- Al1 B4 Mo1 (Immm): SCAN+rVV10 N(E) within ~0.4 eV of EF 0.259 states/eV per atom
- Cr1 P1 Pd1 Pt4 (P4/mmm), neutral palladium-on-phosphorus antisite defect (Pd_P), 28-atom cell, μi = μi(pure element): SevenNet-0 (machine-learned potential) ΔEf 1.98 eV
- Ag1 Ga1 Sc1 (P6₃/mmc), tantalum atom occupying a scandium lattice site (Ta_Sc), site fraction 1/12: optPBE-vdW N(E) within ~0.4 eV of EF 0.587 states/eV per atom
- Cd2 S3 Se3 Zn4 (P3m1), neutral zinc vacancy (V_Zn) (site 4 of 4), 48-atom simulation cell: DFT (PBEsol) (remark: doubtful) total spin moment per cell 0.141 Bohr magnetons, largest atomic spin magnetic moment 0.017 Bohr magnetons
- Ni2AgAl3 (P4/mmm): mBEEF N(E) within ~0.2 eV of EF 0.299 states/eV per atom
- Cd2 Se3 Zn1 (P31m), (101̄0)-oriented surface, d_slab = 18.8 Å: r2SCAN+D4 ionization energy 5.96 eV
- ordered Ba₀.₈Sr₀.₂Au (P4/mmm), cadmium atom occupying a gold lattice site (Cd_Au) (site 1 of 3), 10% Cd doping: HSE06 hybrid DFT N(E) within ~0.4 eV of EF 0.677 states/eV per atom
- BaIr2PdGa4 (R-3m), (11-20) surface, 6.4 Å film: DFT (PBEsol) (remark: doubtful) N(E) within ~0.2 eV of EF 0.614 states/eV per atom
- zinc monoxide (I4/m), (110)-oriented surface, d_slab = 11.6 Å: WC ionization energy 5.85 eV; vs lab value: ZnO (P63mc): ionisation energy 7.3 eV (n-type, depends on adsorbed gases)
- Ag1 Cu1 Mg3 Y3 Zn1 (P3), aluminum atom occupying a zinc lattice site (Al_Zn), site fraction 1/6: BEEF-vdW N(E) within ~0.4 eV of EF 0.847 states/eV per atom
- K3 Nb1 O2 S2 (Fmm2), (110)-oriented surface, d_slab = 17.2 Å: HSE06 hybrid DFT conduction band minimum below the vacuum level 2.16 eV
- Mn1 Ru1 V1 Zn1 (F4̄3m): r2SCAN meta-GGA (remark: doubtful) total magnetic moment per atom 0.52 μ_B/atom